* Hf2TiSiO8 [I-4m2]: TM cell volume per atom 11 Å³ per atom
* MnSi2 [P4/mmm]: HSE06 cell volume per atom 13 Å³ per atom